1. Cd₄Se₇Zn₃ (R3m, #160): PET-OMat-S (machine-learned potential) shear modulus (Hill average) 19.16 GPa, Young's modulus (Hill average) 50.72 GPa, elastic constant C11 75.78 GPa, elastic constant C12 33.65 GPa, elastic constant C13 30.97 GPa, elastic constant C33 89.61 GPa
2. Al4InNPAs3 (Cm): PET-MAD-S 1.6 (machine-learned potential) shear modulus (Hill average) 46.34 GPa, Young's modulus (Hill average) 116.4 GPa, Poisson's ratio (Hill average) 0.256, Vickers hardness (empirical estimate) 6.998 GPa, longitudinal speed of sound in a polycrystal 5.949 km/s, transverse speed of sound in a polycrystal 3.406 km/s
3. Al4AsSbBi2 (P2/m): DFT (PBEsol) shear modulus (Hill average) 22.34 GPa, Young's modulus (Hill average) 60.04 GPa, Poisson's ratio (Hill average) 0.344, longitudinal speed of sound in a polycrystal 3.791 km/s, transverse speed of sound in a polycrystal 1.851 km/s, elastic Debye temperature 217.7 K
4. AgCu₇P₄ (P4̄3m, #215): PET-MAD-S 1.6 (machine-learned potential) shear modulus (Hill average) 34.06 GPa, Young's modulus (Hill average) 93.11 GPa, highest zone-centre vibration of the computed cell 352.9 cm⁻¹, energy of mixing from Cu2P and Ag2P in the Fm-3m structure 33.72 meV/atom, Poisson's ratio (Hill average) 0.367, longitudinal speed of sound in a polycrystal 4.944 km/s
5. O₂Si (C222₁, #20): DFT (PBEsol) shear modulus (Hill average) 25.52 GPa, Young's modulus (Hill average) 52.56 GPa, Poisson's ratio (Hill average) 0.030, longitudinal speed of sound in a polycrystal 4.935 km/s, transverse speed of sound in a polycrystal 3.436 km/s; vs experiment: O2Si (amorphous): Young's modulus = 72.4 GPa (fiber), transverse speed of sound = 3700 m/s; O2Si (amorphous, vitreous): shear modulus = 31 GPa (298 K), Poisson's ratio = 0.17 (298 K); O2Si (quartz, P3121): longitudinal speed of sound = 6000 m/s (average over directions)
6. AgAl₂Br₈Cu (C2, #5): PET-OMat-S (machine-learned potential) shear modulus (Hill average) 3.65 GPa, Young's modulus (Hill average) 8.95 GPa, highest zone-centre vibration of the computed cell 392.0 cm⁻¹, Poisson's ratio (Hill average) 0.228, longitudinal speed of sound in a polycrystal 1.729 km/s, transverse speed of sound in a polycrystal 1.027 km/s
7. Cd₃Hg₄Se₂Te₅ (R3m, #160): Stillinger-Weber (force field) shear modulus (Hill average) 18.15 GPa, Young's modulus (Hill average) 48.00 GPa, elastic constant C11 71.69 GPa, elastic constant C12 33.05 GPa, elastic constant C13 30.49 GPa, elastic constant C33 74.05 GPa
8. CLiSc (F4̄3m, #216): PET-OMAD-S+D3(BJ) (machine-learned potential) shear modulus (Hill average) 52.95 GPa, Young's modulus (Hill average) 138.1 GPa, elastic constant C11 243.2 GPa, elastic constant C12 54.09 GPa, elastic constant C44 35.18 GPa, Poisson's ratio (Hill average) 0.303